DFT results

When the reaction HfCp(OMe)3 → C8H13HfO3* + H* (by C-H scission; HfCp(OMe)3 = (cyclopentadienyl)trimethoxohafnium) at a full inhibitor layer of (dimethylamino)trimethylsilane (bound by SiMe3(NMe2) → SiC5H14N* + ½ H2; 1.9 per nm²), less one molecule per cell, on bare Ru(0001) (1.57 nm² cell) is calculated with r2SCAN+rVV10 (remark: an unconfirmed saddle), the reacting C···H separation at the transition state is 1.49 Å, the reacting H···Ru separation at the transition state is 1.65 Å and the reacting C···Ru separation at the transition state is 2.14 Å. When the reaction Hf(OtBu)4 → C16H35HfO4* + H* (by C-H scission; Hf(OtBu)4 = tetrakis(tert-butoxo)hafnium) at a full inhibitor layer of acetylacetone (enol) (bound by Hacac → C5H7O2* + ½ H2; 2.7 per nm²) on W (110), bare (1.48 nm² cell) is calculated with r2SCAN+rVV10, the reacting C···H separation at the transition state is 1.80 Å, the reacting H···W separation at the transition state is 1.85 Å and the reacting C···W separation at the transition state is 2.67 Å. When the reaction Hf(NMe2)4 → C8H23HfN4* + H* (by C-H scission; Hf(NMe2)4 = tetrakis(dimethylamido)hafnium) at a full inhibitor layer of ethanol (bound by EtOH → C2H5O* + ½ H2; 5.4 per nm²), less one molecule per cell, on Co (0001), bare (1.47 nm² cell) is calculated with r2SCAN+rVV10 (remark: the reference layer relaxed to a lower form), the reacting C···H separation at the transition state is 1.75 Å, the reacting H···Co separation at the transition state is 2.13 Å and the reacting C···Co separation at the transition state is 2.37 Å. When the reaction Mo(PhEt)2 → C16H19Mo* + H* (by C-H scission; Mo(PhEt)2 = bis(ethylbenzene)molybdenum) at a full inhibitor layer of (dimethylamino)trimethylsilane (bound by SiMe3(NMe2) → SiC5H14N* + ½ H2; 2.0 per nm²), less one molecule per cell, on Mo (110), bare (1.54 nm² cell) is calculated with r2SCAN+rVV10, the reacting C···H separation at the transition state is 1.49 Å, the reacting H···Mo separation at the transition state is 1.83 Å and the reacting C···Mo separation at the transition state is 2.29 Å.